* InGaZnO4 in the amorphous phase, In atom (neighbours O at 2.13, 2.19, 2.20, 2.20 and 2.27 Å; H at 1.94 Å; nearest metal Zn at 3.15 Å; 1.94 Å from the defect) at an O vacancy holding two H (charge +2; as one H on metal and a hydroxyl; the missing O was bonded to 3 In and 1 Ga; nearest metals In at 2.1 Å, In at 2.2 Å, Ga at 2.3 Å, In at 2.4 Å and Ga at 3.4 Å): r2SCAN ΔSCF (remark: not checked against measurements; a learned potential made the glass; without the cell's charged background, about 0.2 eV higher per unit of positive charge) In 3d XPS binding energy shift vs. the mean over In atoms in the defect-free film 0.10 eV